DFT results

HSEsol predicts that the (11-20) facet of rhombohedral Al<sub>2</sub>In<sub>3</sub>P<sub>3</sub>Sb<sub>2</sub> (space group R3m, no. 160) (6.3 Å thick film) has a calculated VBM–CBM gap of 0.89 eV. DFT-r2SCAN gives the (11-20) facet of hexagonal N<sub>4</sub>NbW<sub>2</sub>Zr (space group P-6m2, no. 187) (5.9 Å thick film) a surface energy of 2.11 J/m². DFT-r2SCAN gives rhombohedral Cl<sub>2</sub>CsKO<sub>8</sub> (space group R-3m, no. 166) an elastic constant C<sub>44</sub> of 12.08 GPa, a Poisson's ratio (Hill) of 0.334, a polycrystalline P-wave velocity of 2.939 km/s, a v<sub>t</sub> (polycrystal) of 1.467 km/s and a Debye temperature (elastic) of 190.8 K. PET-OMat-S (machine-learned potential) predicts that SrMgZn2Ge2 (space group P-3m1) has an average volume per atom of 21.2 Å^3/atom. r²SCAN+D3(BJ) predicts that rhombohedral BaIPb (space group R-3m, no. 166) has an a-axis lattice constant of 4.958 Å, a c lattice constant of 36.99 Å, a D<sub>calc</sub> of 5.964 g/cm3, an average distance from each atom to its closest neighbor of 3.317 Å and an average layer spacing d<sub>avg</sub> of 12.33 Å. DFT-PBEsol gives the (001) facet of monoclinic lanthanum diselenide (space group P2<sub>1</sub>/c, no. 14) (8.4 Å thick film) an E<sub>vac</sub> − E<sub>VBM</sub> of 4.91 eV. LDA (VWN) gives Au<sub>Ru</sub> in cubic CrRuTa<sub>2</sub> (space group Fm-3m, no. 225) (1 out of 8) a density of electronic states g(E) within roughly 0.4 eV on either side of the Fermi level of 0.538 states/eV per atom. DFT-r2SCAN gives neutral Mg<sub>In</sub> in tetragonal ordered Mg<sub>1.5</sub>Zn<sub>0.5</sub>In (space group P4/mmm, no. 123) (24 atoms per supercell) an average nearest-neighbor outward relaxation at the defect site of 0.000 Å and a maximum host-atom displacement Δr<sub>max</sub> of 0.024 Å. WC predicts that cubic Cr<sub>6</sub>GaGe (space group Pm-3, no. 200) has a density of electronic states g(E) within roughly 0.4 eV on either side of the Fermi level of 0.717 states/eV per atom. PET-OMat-S (machine-learned potential) predicts that Cd<sub>Al</sub> in rhombohedral AlCr<sub>3</sub>Nb<sub>2</sub> (space group R-3m, no. 166) (1 out of 4) has an energy of substitution of 2.46 eV. DFT-r2SCAN gives neutral C<sub>Zn</sub> in hexagonal AuC<sub>2</sub>Nb<sub>4</sub>Zn (space group P-6m2, no. 187) (32 atoms per supercell) a density of electronic states g(E) within roughly 0.4 eV on either side of the Fermi level of 0.434 states/eV per atom. DFT (LDA) gives tetragonal AlBa<sub>2</sub>Zn<sub>7</sub> (space group P-4m2, no. 115) a density of electronic states g(E) within roughly 0.4 eV on either side of the Fermi level of 0.618 states/eV per atom. DFT-PBEsol gives the (110) surface of Pd2In (space group C2/m) (3.7 Å film) an E<sub>vac</sub> − E<sub>F</sub> of 4.45 eV. DFT-r2SCAN predicts that Mg substituting for In in Sc3Zn2In (space group P4/mmm) (25% Mg) has an a-axis lattice constant of 3.334 Å, a c lattice constant of 10.67 Å, a mean dopant-site bond length (CN = 14) of 3.256 Å and a volume change per atom of 0.245 %. DFT-PBEsol predicts that Mo2C (space group P-31m) has a density of electronic states g(E) within roughly 0.4 eV on either side of the Fermi level of 0.682 states/eV per atom. rev-vdW-DF2 gives Sb2Ga2STe3Se2 (space group Cm) an average volume per atom of 27.2 Å^3/atom.